Within r²SCAN, Ga6Ru5Fe [Immm, No. 71] is found to have a 3d orbital population per Fe atom (occupied states) of 6.5, a mean energy of the filled iron 3d states measured from the Fermi level of -3.42 eV, a 4d orbital population per Ru atom (occupied states) of 7.5, a mean energy of the filled ruthenium 4d states measured from the Fermi level of -2.27 eV, a 4s orbital population per Ga atom (occupied states) of 1.0 and a mean energy of the filled gallium 4s states measured from the Fermi level of -7.67 eV.
Co2YLaSi2 [P4mm, No. 99] was studied in r²SCAN, where its 5d orbital population per La atom (occupied states) equals 2.4, its mean energy of the filled lanthanum 5d states measured from the Fermi level equals -2.13 eV, its 4f orbital population per La atom (occupied states) equals 0.2, its mean energy of the filled lanthanum 4f states measured from the Fermi level equals -1.74 eV, its 4d orbital population per Y atom (occupied states) equals 2.2 and its mean energy of the filled yttrium 4d states measured from the Fermi level equals -2.31 eV.
GaPdMg2Ba [P4/mmm, No. 123] was studied in r²SCAN, where its 5p orbital population per Ba atom (occupied states) equals 6.0, its mean energy of the filled barium 5p states measured from the Fermi level equals -14.13 eV, its 4d orbital population per Pd atom (occupied states) equals 9.5, its mean energy of the filled palladium 4d states measured from the Fermi level equals -3.84 eV, its 4s orbital population per Ga atom (occupied states) equals 1.5 and its mean energy of the filled gallium 4s states measured from the Fermi level equals -6.19 eV.
Within r²SCAN, Mo5Nb6Ge [Immm, No. 71] is found to have a 4p orbital population per Ge atom (occupied states) of 2.9 and a mean energy of the filled germanium 4p states measured from the Fermi level of -3.73 eV.
Within r2SCAN+rVV10, C10H10BrClN2OS [P-1] is found to have a 3p orbital population per Cl atom (occupied states) of 5.2 and a VBM-referenced center of mass of the occupied Cl 3p partial DOS of -2.93 eV.
Within r²SCAN, PtRu5Nb6 [C2/m, No. 12] is found to have a 4d orbital population per Nb atom (occupied states) of 4.1, a mean energy of the filled niobium 4d states measured from the Fermi level of -2.74 eV, a 4d orbital population per Ru atom (occupied states) of 7.3, a mean energy of the filled ruthenium 4d states measured from the Fermi level of -2.77 eV, a 5d orbital population per Pt atom (occupied states) of 8.8 and a mean energy of the filled platinum 5d states measured from the Fermi level of -4.41 eV.
GaRh5Ca2P2 [P4/mbm, No. 127] was studied in r²SCAN, where its 3p orbital population per P atom (occupied states) equals 3.5 and its mean energy of the filled phosphorus 3p states measured from the Fermi level equals -5.65 eV.
Within r²SCAN, CaAlSn [P63/mmc] is found to have a 3p orbital population per Al atom (occupied states) of 2.4, a mean energy of the filled aluminum 3p states measured from the Fermi level of -3.57 eV, a 5s orbital population per Sn atom (occupied states) of 1.4, a mean energy of the filled tin 5s states measured from the Fermi level of -8.08 eV, a 5p orbital population per Sn atom (occupied states) of 3.5 and a mean energy of the filled tin 5p states measured from the Fermi level of -2.80 eV.
Within r²SCAN, GaAuTi [Immm, No. 71] is found to have a 3d orbital population per Ti atom (occupied states) of 2.9, a mean energy of the filled titanium 3d states measured from the Fermi level of -1.85 eV, a 5d orbital population per Au atom (occupied states) of 9.5, a mean energy of the filled gold 5d states measured from the Fermi level of -5.66 eV, a 4s orbital population per Ga atom (occupied states) of 1.2 and a mean energy of the filled gallium 4s states measured from the Fermi level of -7.40 eV.
Sn3AuAs2 [Immm, No. 71] was studied in r²SCAN, where its 5d orbital population per Au atom (occupied states) equals 9.6, its mean energy of the filled gold 5d states measured from the Fermi level equals -4.77 eV, its 5s orbital population per Sn atom (occupied states) equals 1.6, its mean energy of the filled tin 5s states measured from the Fermi level equals -6.68 eV, its 5p orbital population per Sn atom (occupied states) equals 2.3 and its mean energy of the filled tin 5p states measured from the Fermi level equals -3.69 eV.
Within r2SCAN+U, VK3Si2O7 [Cmcm, No. 63] is found to have a 3p orbital population per K atom (occupied states) of 6.0, a VBM-referenced center of mass of the occupied K 3p partial DOS of -13.11 eV, a 3d orbital population per V atom (occupied states) of 3.0, a VBM-referenced center of mass of the occupied V 3d partial DOS of -2.17 eV, a 3p orbital population per Si atom (occupied states) of 0.9 and a VBM-referenced center of mass of the occupied Si 3p partial DOS of -5.33 eV.
Co8LiO16 [P1, No. 1] was studied in r2SCAN+U, where its 3d orbital population per Co atom (occupied states) equals 6.9, its VBM-referenced center of mass of the occupied Co 3d partial DOS equals -3.35 eV, its 2p orbital population per O atom (occupied states) equals 4.8 and its VBM-referenced center of mass of the occupied O 2p partial DOS equals -3.03 eV.
Within r²SCAN, Sn2PtMg2 [C2/m, No. 12] is found to have a 5d orbital population per Pt atom (occupied states) of 9.2, a mean energy of the filled platinum 5d states measured from the Fermi level of -3.75 eV, a 5s orbital population per Sn atom (occupied states) of 1.6, a mean energy of the filled tin 5s states measured from the Fermi level of -7.58 eV, a 5p orbital population per Sn atom (occupied states) of 3.3 and a mean energy of the filled tin 5p states measured from the Fermi level of -3.08 eV.
Within r2SCAN+rVV10, Rb2LiGaCl6 [P-3m1] is found to have a 4p orbital population per Rb atom (occupied states) of 6.0, a VBM-referenced center of mass of the occupied Rb 4p partial DOS of -8.64 eV, a 4s orbital population per Ga atom (occupied states) of 0.9, a VBM-referenced center of mass of the occupied Ga 4s partial DOS of -6.97 eV, a 4p orbital population per Ga atom (occupied states) of 1.6 and a 3p orbital population per Cl atom (occupied states) of 5.6.
YGdRb2Te4 [P-3m1, No. 164] was studied in r2SCAN+rVV10, where its 4p orbital population per Rb atom (occupied states) equals 6.0, its VBM-referenced center of mass of the occupied Rb 4p partial DOS equals -11.15 eV, its 5d orbital population per Gd atom (occupied states) equals 1.8, its 4f orbital population per Gd atom (occupied states) equals 7.1, its VBM-referenced center of mass of the occupied Gd 4f partial DOS equals -5.02 eV and its 4d orbital population per Y atom (occupied states) equals 1.8.
MgPbCaCl6 [P-31c, No. 163] was studied in r2SCAN+rVV10, where its 6s orbital population per Pb atom (occupied states) equals 2.0, its VBM-referenced center of mass of the occupied Pb 6s partial DOS equals -5.81 eV, its 6p orbital population per Pb atom (occupied states) equals 1.2, its 3p orbital population per Cl atom (occupied states) equals 5.7 and its VBM-referenced center of mass of the occupied Cl 3p partial DOS equals -1.77 eV.